Simulation summary

1. B5C2N5 [P-1, No. 2]: the study of doping limits (r2SCAN+rVV10, against HSE06's band edges) p-type doping limit above the VBM -1.46 eV, n-type Fermi-level pinning position below the conduction band edge -0.75 eV, higher of the two doping limits, each measured into the gap from its band edge -0.75 eV
2. LuAlSeS2 [R3m]: the study of doping limits (r2SCAN+rVV10, against HSE06's band edges) p-type doping limit above the VBM 0.68 eV, n-type Fermi-level pinning position below the conduction band edge 0.21 eV, higher of the two doping limits, each measured into the gap from its band edge 0.68 eV